Simulation summary

compound; system; method; remark; reaction energy of the ligand's uptake [eV]
clean anatase TiO₂ (101) slab; reaction Ti* + CF3COOH(g) → Ti(CF3COO)* + H* (on O) at a top Ti atom (originally bonded to 5 O), 1.55 nm² slab cell; RPBE//r²SCAN+rVV10; not checked against measurements; -0.29
MnCl₂ (101̄4) surface; reaction Mn(CH3COO)* + Cl* + CH3COOH(g) → Mn(CH3COO)2* + HCl(g) at a top Mn atom (originally bonded to 5 Cl), 1.58 nm² slab cell; rev-vdW-DF2//r²SCAN+rVV10; not checked against measurements; 0.20